DFT results

formula; case; theory; remark; result
bulk non-polar orthorhombic (Pbcn) HfO2; -; r2SCAN+rVV10; not checked against measurements; "volume per cation 36.39 Å³; E − E(bulk monoclinic P21/c) 120.4 meV per cation"
bare TiN(100) surface; N atom (bonded to N and 5 Ti of the surface) of adsorbed atomic N, θ = 0.86 nm⁻²; RPBE ΔSCF on r2SCAN+rVV10 geometries; "its lab check passed, but had no case like this; a bond of the surface opens"; "EB(N 1s) (EF = 0, calibrated to one experimental line) 398.34 eV; ΔBE(N 1s) vs. the substrate peak 1.12 eV"
the reaction Ru(Cp)* + O* → Ru(cyclo[CCHCHCHCH])* + OH* on Ru(10-15); -; RPBE//rev-vdW-DF2; this method puts whole depositions too far uphill; reaction energy E_rxn, non-interacting separate adsorbates 0.59 eV
non-crystalline InGaZnO4; pristine structure from quench run 6; r2SCAN ΔSCF; "such values missed their lab check; a learned potential made the glass"; "offset of the average oxygen 1s minus indium 3d binding-energy difference from the crystalline In2O3 value 0.17 eV; average O 1s − Ga 2p core-level binding energy difference minus that of crystalline β-Ga2O3 -0.24 eV; offset of the average oxygen 1s minus zinc 2p binding-energy difference from the crystalline ZnO value -0.40 eV"